Calculated properties

Q: What does B3LYP+SOC give for rhombohedral Ag8SF6 in R-3, rhombohedral?
A: The calculated minimum vertical band gap is 1.618 eV.

Task: estimate the mBJ result for YScSbAsO8 in I-4m2.
Answer: CBM effective mass 0.96 m0